| formula | symmetry | case | functional | result |
|---|---|---|---|---|
| rhombohedral La8SnBi3Te4 | R-3m | - | TM | average DOS within approximately ±0.4 eV of the Fermi level 0.430 states/eV per atom |
| K2ScSbTe4 | P2/m | neutral Sb vacancy, 32-atom cell, from the pure elements | PBEsol | formation energy 2.8 eV |